Simulation summary

| formula | symmetry | system | method | remark | calculated band gap [eV] | observed |
|---|---|---|---|---|---|---|
| Ca-Pd-Au-Ga compound CaPdAuGa2 | - | film, in (100) orientation,, about 8 Å thick (on the ordered crystal's own axes), with Ag for the outermost Au | HSE06 | - | 0.00 | - |
| Ti3MoCo2 | P4/mmm | (101) surface, 8.6 Å film | HSE06 | - | 0.00 | - |
| Sc4Te3SeCl4 | No. 42 | - | HSE06+D3 | - | 1.33 | - |
| TaWGe2Si2 | No. 123 | (110) slab, 9.3 Å film | r²SCAN | - | 0.00 | - |
| ordered TaSe0.75S1.25 | No. 8 | - | HSEsol | - | 0.00 | - |
| Hf-Mo-Ga compound HfMo2Ga2 | No. 127 | (101) slab, 10.6 Å film | HSE06 | - | 0.00 | - |
| Mn-In compound Mn2In3 | No. 83 | - | r²SCAN | not the ground state | 0.00 | - |
| CaYAgAl | F-43m | (110) surface, 12.8 Å film | LDA | - | 0.00 | - |
| Ni-Cu compound Ni3Cu | No. 166 | (11-20) slab, 3.7 Å film | r²SCAN | - | 0.00 | - |
| Pd-Sn compound PdSn | No. 194 | (10-10) slab, 10.6 Å film | HISS | - | 0.00 | bulk PdSn (B31, Pnma): band gap = 0 eV (a metal, no gap) |
| Ti | No. 166 | (11-20) slab, 7.2 Å film | PBEsol | - | 0.00 | bulk Ti (hexagonal): band gap = 0 eV (a metal, no gap) |
| MgBiS2Br | No. 12 | (100) slab, 18.9 Å film | vdW-DF-C09 | - | 1.30 | - |
| Au-Ag-Sn compound AuAg4Sn | No. 38 | - | PBEsol | - | 0.00 | - |
| Nb-Ru compound Nb5Ru3 | No. 123 | (110) slab, 9.0 Å film | HSE06 | - | 0.00 | - |
| Ag2SiTe3 | No. 44 | (010) slab, 19.4 Å film | PBEsol | - | 0.00 | - |
| ordered MoS0.5SeTe0.5 | No. 12 | 2D sheet, 1 layer | HSE06+D3 | - | 2.01 | - |